Calculated properties

* aluminum nitride (AlN), Ga_{Al}–V_{N} pair, charge 0, spin 1/2, about C1 symmetry, nucleus: Al with 3 N at 1.88 to 1.91 Å, 3.09 Å from the atom with the most spin: r²SCAN on HSE06 geometries ²⁷Al C_Q 8.60 MHz, Voronoi atomic spin population ρ 0.123 electrons